Computed values

With LAK on r²SCAN geometries, we obtain for an In atom (bonded to 6 O; 3.24 Å from the defect) at interstitial H (charge -1; as a hydroxyl; nearest metals In at 2.6 Å, In at 2.7 Å, In at 3.0 Å, In at 3.2 Å and In at 3.2 Å) in In2O3 in the amorphous state (remark: such values missed their lab check, which had only other elements; a learned potential made the glass; it may ionize in a larger cell; metals trap two of the electrons, and in HSE06 such forms are almost never as stable as charge +1; includes a lasting rearrangement of the glass) a quadrupole coupling C_Q of ¹¹⁵In of 123 MHz.

With DFT (PBEsol), we obtain for vacancy-compensated Sc-doped Pca2₁ Hf0.5Zr0.5O2, Sc on 6.25% of cation sites and vacancies on 1.56% of O sites ((001)-oriented film, ε = 0% (biaxial), one Hf15Zr15Sc2O63 special quasirandom structure, monodomain, x1 along the long cell axis, x3 along P referenced to fluorite) (remark: not checked against measurements) an elastic constant C44 of 80 GPa, an elastic constant C55 of 81 GPa and an elastic constant C66 of 115 GPa.

With hybrid DFT (HSE06), we obtain for oxygen vacancy (V_O) in amorphous indium gallium zinc oxide with In:Ga:Zn = 4:1:1 (O coordination 3 In + 1 Ga, mean of 4 sites) (remark: a learned potential made the glass; not checked against measurements) a lowest single-hop barrier (charge +2, the vacancy moves) of 0.52 eV.

Calculations on the gas-phase dissociative ionization e⁻ + SnEt → Sn + C2H5⁺ + 2 e⁻ with PBE0-D3(BJ)//ωB97X-D3(BJ) (remark: not checked against measurements; an atom's spin-orbit lowering may be too small) yield a thermochemical threshold energy at 0 K of 10.16 eV.

With transition-state theory on HSE06-D3(BJ)//r²SCAN+rVV10, we obtain for the reaction O-[C4H12NSi]* + HfCp2Cl2 → O-Hf(C5H5)2Cl* + [C4H12NSi]Cl (HfCp2Cl2 = dichlorobis(cyclopentadienyl)hafnium) at a full inhibitor layer of bis(dimethylamino)dimethylsilane (bound by SiMe2(NMe2)2 + H* → SiC4H12N* + C2H7N; 2.1 per nm²), less one molecule per cell, on a-SiO2 with a surface OH coverage of 4.1 per nm² (A = 1.45 nm², P = 10 Pa) (remark: not checked against measurements; a spectator ligand has slipped on or left its metal; one patch of a glass that a learned potential made; the reference layer relaxed to a lower form; the slab has a lower form; with estimated vibrations) a log10 of the rate constant of the reaction from the adsorbed state in s⁻¹ (250 °C) of -18.6.

Calculations on the gas-phase ion-pair formation e⁻ + FeCpH(CO)2 → FeCp(CO)2⁺ + H⁻ + e⁻ with B2GP-PLYP-D3(BJ)//ωB97X-D3(BJ) (remark: not checked against measurements; the double hybrid and the other functionals disagree) yield a thermochemical threshold energy at 0 K of 10.06 eV.

With r²SCAN+rVV10 on rescaled r²SCAN geometries, we obtain for the bound F–vacancy pair, with the vacancy on the Si site, in cobalt monosilicide (space group No. 198) (F coordinated by 6 Co and 3 Si, vacancy formation energy included, F from HF releasing H2, removed Si referenced to elemental Si) (remark: not checked against measurements) a solution energy (without zero-point energy) of 5.04 eV and a solution energy (with zero-point energy from r2SCAN) of 4.96 eV.

With LAK on r²SCAN geometries, we obtain for an O atom (bonded to 3 Ga; 3.39 Å from the defect) (the higher in coupling of 2 such) at an O vacancy (charge +2; the missing O was bonded to 2 Ga and 1 Zn; nearest metals Ga at 2.0 Å, Zn at 2.4 Å, Ga at 2.9 Å, Ga at 3.0 Å and Ga at 3.1 Å) in amorphous Ga-Zn-O with Ga:Zn = 5:1 (remark: such values missed their lab check; a learned potential made the glass; includes a lasting rearrangement of the glass) a quadrupole coupling C_Q of ¹⁷O of 5.66 MHz.

Calculations on the gas-phase addition Nb((CH3)3CN)(N(CH3)2)3 + SiH4 → NbH(SiH3NC(CH3)3)(N(CH3)2)3 with PW6B95-D3(BJ)//ωB97X-D3(BJ) (remark: not checked against measurements) yield a reaction enthalpy at 298 K of -9.7 kJ/mol.

With LAK + Boltzmann transport with a constant relaxation time, we obtain for ScCuGe (space group P-62m) (r2SCAN structure) (remark: the same calculation in r2SCAN missed its lab check on Hall coefficients for a constant mean free path; the mean Hall coefficient's sign depends on the scattering that is assumed; so anisotropic that a polycrystal's value can lie far from the mean) an ordinary weak-field Hall coefficient at 295 K (negative if electron-like) (field along a) of -10.8 ×10⁻¹⁰ m³/C, an ordinary weak-field Hall coefficient at 295 K (negative if electron-like) (field along c) of 45.5 ×10⁻¹⁰ m³/C and an ordinary weak-field Hall coefficient at 295 K (negative if electron-like) (averaged over directions) of 8.00 ×10⁻¹⁰ m³/C.

With r²SCAN+rVV10, we obtain for the reaction Cu(TMEDA)* + 2 Cl* → Cu vacancy + CuCl2(TMEDA)(g) (TMEDA = tetramethylethylenediamine) at a top Cu atom (originally bonded to 4 Cl) on CuCl2 (001) (cell area 1.67 nm²) (remark: not checked against measurements; a lower magnetic state may exist; a state may be metastable) a desorption energy of the etch product of 2.34 eV.

With PBE0-D4//rev-vdW-DF2, we obtain for solid C8H18Cl4Si2 (SMILES CC(C)(C)[Si](Cl)(Cl)[Si](Cl)(Cl)C(C)(C)C) (molecular solid crystallizing in P-1, primitive cell containing 1 formula unit) (remark: the same calculation in rev-vdW-DF2 missed its lab check on differences between like compounds) a static sublimation energy (no vibrations) of 84.2 kJ/mol, a sublimation enthalpy at 298 K of 79.9 kJ/mol and a D4 dispersion part of the static sublimation energy of 97.6 kJ/mol.

With RPBE ΔSCF on r²SCAN+rVV10 geometries, we obtain for an O atom (bonded to C) of intact adsorbed CO on adsorbate-free Rh(111) (coverage 1.01 × 10¹⁴ cm⁻²) (remark: not checked against measurements) a core-level O 1s binding-energy shift (relative to O bonded to C in gaseous CO, after adding the adsorbate-free surface's work function) of -7.23 eV.

With PBE0-D3(BJ)//ωB97X-D3(BJ), we obtain for the gas-phase dissociative ionization e⁻ + TiBr4 → TiBr3⁺ + Br + 2 e⁻ (remark: not checked against measurements) a thermochemical threshold energy at 0 K of 11.84 eV.

With DFT (r2SCAN), we obtain for an In atom (bonded to 5 O and 1 H; to 5 O without the defect; 1.98 Å from the defect) at an O vacancy holding one H (charge -1; as H on metal; the missing O was bonded to 2 In and 1 Zn; nearest metals In at 1.7 Å, In at 2.1 Å, Zn at 2.1 Å, In at 3.4 Å and In at 3.5 Å) in amorphous indium gallium zinc oxide with an atomic ratio of In:Ga:Zn = 4:2:3 (remark: not checked against measurements; a learned potential made the glass; metals trap two of the electrons, and in HSE06 such forms are almost never as stable as charge +1; without the cell's charged background, about 0.2 eV higher per unit of positive charge; with the core hole its sign may differ) an initial-state In 1s binding-energy shift (relative to its element's mean in the defect-free film) of -0.03 eV and an initial-state In 1s binding-energy shift (relative to the same atom without the defect) of 0.07 eV.

Calculations on a Ga atom (bonded to 4 O; 3.70 Å from the defect) at interstitial H (charge -1; as H on metal; nearest metals Ga at 1.7 Å, Zn at 1.8 Å, Ga at 3.1 Å, In at 3.4 Å and In at 3.5 Å) in low-density non-crystalline InGaZnO4 (mass density 4.75 g/cm³) with LAK on r²SCAN geometries (remark: such values missed their lab check; a learned potential made the glass; usually not the lowest form at this charge) yield a quadrupole coupling C_Q of ⁷¹Ga of -16.3 MHz.

Calculations on a Cl atom (bonded to Al of the surface; Cl-surface Al 2.18 Å) of the adsorbed product of the step MoO2Cl* → MoO2* + Cl* (earlier: MoO2Cl2 dissociates at its bond to Cl) on adsorbate-free Al(111) (coverage 0.91 × 10¹⁴ cm⁻²) with RPBE ΔSCF on r²SCAN+rVV10 geometries (remark: not checked against measurements; the product may have lower forms) yield a core-level Cl 2p3/2 binding-energy shift (relative to Cl bonded to Mo in gaseous MoO2Cl2, after adding the adsorbate-free surface's work function) of -4.35 eV.

Calculations on adsorbed Si3H8 + adsorbed Cl → adsorbed SiH3SiH2SiH2 + adsorbed HCl on Si-terminated tetragonal WSi2(112) with harmonic transition-state theory on optB88-vdW//rev-vdW-DF2 (remark: the same calculation in rev-vdW-DF2 missed its lab check on barriers) yield a log10 of the forward rate constant in s⁻¹ (200 °C, per site at unit coverages) of -3.0, a log10 of the forward rate constant in s⁻¹ (300 °C, per site at unit coverages) of -0.3, a log10 of the forward rate constant in s⁻¹ (400 °C, per site at unit coverages) of 1.5 and a log10 of the backward rate constant in s⁻¹ (300 °C, per site at unit coverages) of 5.0.

Calculations on Cu substituting for Al at the coincidence interface of Al-terminated θ-CuAl2(001) with TiN(001) (0.72 nm² per antisite atom, 1:4 surface unit cells, rotation angle 0°, misfit strains of 0.3% and 0.3% taken up by TiN) with DFT (PBEsol) (remark: not checked against measurements; an idealized interface, with no sites tried inside the TiN; the antisite atom relaxes over 1 Å off that site) yield a segregation energy from a substitutional site in bulk CuAl2 (negative if bound) (most stable site) of -0.22 eV.

With HSE06 on r²SCAN geometries, we obtain for an In atom (bonded to 6 O; to 5 O without the defect; 3.37 Å from the defect) at an O vacancy (charge +2; the missing O was bonded to 3 In; nearest metals In at 2.3 Å, In at 2.3 Å, In at 2.5 Å, In at 3.1 Å and In at 3.2 Å) in amorphous indium gallium zinc oxide with an atomic ratio of In:Ga:Zn = 10:1:1 (remark: such values missed their lab check, which had only other elements; a learned potential made the glass) a quadrupole coupling C_Q of ¹¹⁵In of 100 MHz.

Calculations on Ru(tmm)(CO)3 adsorbed on Ru(0001) precovered with 5.0 O per nm² (1.59 nm² cell, tmm: trimethylenemethane) with optB88-vdW//rev-vdW-DF2 (remark: the same calculation in rev-vdW-DF2 missed its lab check on clean surfaces; an adsorbed state may be short-lived) yield a change in adsorption energy from the clean surface (positive if weaker) of 0.84 eV.

With RPBE, we obtain for iridium (space group No. 225) (sheared along [110] on (001), cell otherwise free to relax) (remark: past the first instability in r2SCAN) a true shear stress (at 10.5% shear strain) of 22.8 GPa, a true shear stress (at 14% shear strain) of 27.3 GPa, a true shear stress (at 17.5% shear strain) of 29.1 GPa and a true shear stress (at 21% shear strain) of 28.1 GPa.

With r²SCAN+rVV10, we obtain for the reaction SiHCl(g) + H* → SiH2Cl* (insertion in a surface bond) at a surface Si atom on hydrogen-terminated Si(001)-2×1 surface (surface supercell of 2.36 nm²) a Si-Si distance at the transition state (a bond that the reaction forms) of 2.35 Å, a Si-H distance at the transition state (a bond that the reaction forms) of 1.66 Å, a Si-H distance at the transition state (a bond that the reaction breaks) of 1.80 Å and a lower bound on the transition state's imaginary frequency of 373 cm-1.

Calculations on the gas-phase reaction Al(CH3)2I → Al(CH2)I + CH4 with transition-state theory on ωB97M-V//PBE0-D3(BJ) with Lindemann falloff (remark: this method missed its lab check on main-group rates) yield a log10 of the rate constant in s⁻¹ (300 °C, in 100 Pa of N2) of -18.1.

With ωB97M-V//ωB97X-D3(BJ), we obtain for gaseous ZrH (name: zirconium monohydride) a Zr 5s share of the extra electron's orbital in the relaxed anion of 70 %, a Zr 4d share of the extra electron's orbital in the relaxed anion of 7 %, a H 1s share of the extra electron's orbital in the relaxed anion of 6 %, a share of the extra electron's orbital in the relaxed anion that lies outside the free atoms' occupied shells of 18 % and a root-mean-square radius of the extra electron's orbital in the relaxed anion of 2.8 Å.

Calculations on a single H atom on freestanding graphene with one C monovacancy with transition-state theory on RPBE-D3(0) on r²SCAN+rVV10 geometries (remark: not checked against measurements; only between two bound sites, not for getting free; leaving the opening costs more; rough, by a factor of ten or more; no tunnelling) yield a log10 of the rate of crossing the barrier through the sheet in s⁻¹ (from where it lands, 25 °C) of 0.0 and a log10 of the rate of crossing the barrier through the sheet in s⁻¹ (from where it lands, 400 °C) of 7.4.

Calculations on an N dangling bond (backed by two Si) near the interface of Si3N4 on the polar faces of Al0.25Ga0.75N (5.5 Å into the amorphous Si3N4 from interface 1, the metal face, (0001), of Al0.25Ga0.75N against Si3N4, total charge 0, reaction: N• + H2 → N-H + H) with HISS (remark: one path at one site in one model; an end point may not be fully relaxed; more than one step, with one saddle converged; not checked against measurements) yield an energy of the transition state relative to the neutral dangling bond alone and H2 in the gas of 1.19 eV.

With PBEsol + Landauer transport, we obtain for the bcc-Mo(110)/RuAl(110) (CsCl structure) heterointerface (stack order bottom → top, 11:6 coincidence-lattice match, strained by at most 0.6%, twist angle 9° between consecutive crystals' close-packed rows) (remark: the same calculation in r2SCAN missed its lab check on sharp joins of pure metals; an idealized interface) a specific resistance of 1.15 fΩ m², a mean electron reflection probability (incident from the lower Mo) of 56.9 %, a mean electron reflection probability (incident from the upper RuAl) of 61.9 % and a Landauer conductance per area of 0.5175 ×10¹⁵ S/m².

Calculations on the reaction N-H* + HfCl4 → N-HfCl3* + HCl at a full inhibitor layer of acetylacetone (enol) (bound by Hacac + NH2* → C5H7O2* + NH3; 3.4 per nm²), less one molecule per cell, on amorphous Si3N4 with 4.3 NH2 and 4.3 NH per nm² (1.16 nm² cell, gas at 10 Pa) with transition-state theory on HSE06-D3(BJ)//r²SCAN+rVV10 (remark: not checked against measurements; from a constrained structure, not a true saddle; its edge-sharing tetrahedra may be unusually reactive; one patch of a glass that a learned potential made; the separated products may be too high; the slab has a lower form; with estimated vibrations) yield a log10 of the net rate per site in s⁻¹, ignoring competing reactions (150 °C) of -6.3, a log10 of the net rate per site in s⁻¹, ignoring competing reactions (250 °C) of -2.2 and a log10 of the net rate per site in s⁻¹, ignoring competing reactions (350 °C) of -1.3.

Calculations on a vacancy of Si in free-standing monolayer MoSi2N4 with hybrid DFT (HSE06) (remark: a further charge may be stable) yield a most stable charge with Fermi level in mid gap of -1 e, a highest stable charge of 0.00 e and a lowest stable charge of -2 e.

Calculations on the reaction [C5H7O2]* + Ru(EtCp)2 → EtCp* + [C5H7O2]Ru(EtCp)* (Ru(EtCp)2 = bis(ethylcyclopentadienyl)ruthenium) at a full inhibitor layer of acetylacetone (enol) (bound by Hacac + OH* → C5H7O2* + H2O; 3.6 per nm²) on a-Al2O3 with a surface OH coverage of 7.2 per nm² (supercell area of 1.11 nm²) with HSE06-D3(BJ)//r²SCAN+rVV10 (remark: not checked against measurements; a surface atom is drawn up, over an unknown barrier; crowded by its periodic images; from a constrained structure, not a true saddle; one patch of a glass that a learned potential made; the slab has a lower form) yield an activation barrier (from the adsorbed state) of 4.43 eV.

With ωB97M-V//ωB97X-D3(BJ), we obtain for the gas-phase fragmentation [Si2H5]⁺ → [SiH2]⁺ + SiH3 (remark: not checked against measurements) a dissociation energy at 0 K of 3.85 eV.